Simulation summary

PET-OMat-S (machine-learned potential) run on MgCdS2 [Pna2_1, No. 33] finished: ΔHf = -1.04 eV/atom
WC run on Ti2Pd2Sn [R-3m, No. 166] (remark: doubtful: it includes the strain energy of another functional's geometry) finished: ΔHf = -0.55 eV/atom
MS2 run on Hf3TaSiGe [Aem2, No. 39] (remark: doubtful: it includes the strain energy of another functional's geometry) finished: ΔHf = -0.65 eV/atom
TM run on CuHg2GaTe3S [Cm, No. 8] (remark: doubtful: it includes the strain energy of another functional's geometry) finished: ΔHf = -0.15 eV/atom
PBEsol run on ZnInNO [Pca2_1, No. 29] finished: ΔHf = -0.73 eV/atom
N12 run on Hf2Nb3TiC6 [C2/m] (remark: doubtful: it includes the strain energy of another functional's geometry) finished: ΔHf = -0.77 eV/atom
r²SCAN run on Cd4Zn2Se5Te [Cm] finished: ΔHf = -0.73 eV/atom
PET-OMat-S (machine-learned potential) run on HfTi3V2Si4Ge2 [Pmm2] finished: ΔHf = -0.39 eV/atom
r2SCAN+SOC run on Sc5Ru4In [P4/mmm, No. 123] finished: ΔHf = -0.63 eV/atom
WC run on MoReS4 [Pc, No. 7] (remark: doubtful: it includes the strain energy of another functional's geometry) finished: ΔHf = -0.67 eV/atom
PBEsol run on MgCd2Zn3O6 [P31m, No. 157] finished: ΔHf = -1.49 eV/atom
r²SCAN run on Sc2AgGa2 [P4/mbm, No. 127] finished: ΔHf = -0.58 eV/atom